DFT results

formula; space group; case; functional; remark; enthalpy of formation [eV/atom]
FeCo5Al4; P4/mmm, tetragonal; -; GGA-PBEsol; -; -0.49
Hf3Ti4N7; R3m, rhombohedral; -; TM; doubtful: it includes the strain energy of another functional's geometry; -1.83
Mo3WReS9Te; Cm, monoclinic; -; MACE-MPA-0 (machine-learned potential); doubtful: it includes the strain energy of another functional's geometry; -0.69
BaFeCuGa5; C2/m; -; r²SCAN; doubtful: it includes the strain energy of another functional's geometry; -0.23
CoIr5Cu2Al6; Pm, monoclinic; -; r²SCAN; doubtful; -0.25
KLiPdCl6; P312, trigonal; -; DFT-LDA; -; -1.37
CaPtH4; Immm, orthorhombic; -; PET-MAD-S 1.6 (machine-learned potential); -; -0.50
ZrIrAs; Imm2, orthorhombic; -; OFR2; doubtful: it includes the strain energy of another functional's geometry; -0.94
La2Te3MoO12; Pnma, orthorhombic; -; GGA-PBEsol; -; -2.06
NaSi3Ge3; Cmc21; -; DFT-LDA; -; 0.02
NbPd3; P6_3/mmc, hexagonal; -; GGA-PBEsol; -; -0.44
GaBNP; C2/m, monoclinic; two-dimensional structure, 1 layer; rVV10; -; -0.23
Mg4Au3As; R-3m, rhombohedral; -; HSE; doubtful: it includes the strain energy of another functional's geometry; -0.50
MgHf2O5; Cmcm, orthorhombic; -; LAK; doubtful: it includes the strain energy of another functional's geometry; -3.70
Ta3V3Rh2; R32, rhombohedral; -; MACE-MPA-0 (machine-learned potential); -; -0.31
In3GaAl2N6; C2; -; r²SCAN; -; -0.65
CaRh2GaSi; I4mm, tetragonal; -; SevenNet-l3i5 (machine-learned potential); -; -0.87
CaNi3Sb2; C2/m, monoclinic; -; HSE; doubtful: it includes the strain energy of another functional's geometry; -0.42
Hg3Zn4Te7; Cm, monoclinic; -; HSE; doubtful: it includes the strain energy of another functional's geometry; -0.46
AgCuHgSiS4; I-4, tetragonal; -; GGA-PBEsol; -; -0.40
Ta2VW3; P4/mmm, tetragonal; -; HSE; doubtful: it includes the strain energy of another functional's geometry; -0.06
MgAs2; Cmce; -; PET-OMAD-S (machine-learned potential); -; -0.31
HfCuZn; P-62m, hexagonal; -; PET-OMAD-S (machine-learned potential); -; -0.24
CaPd2Zn2; I4/mmm, tetragonal; -; r2SCAN+D3(BJ)-ATM; doubtful: it includes the strain energy of another functional's geometry; -0.59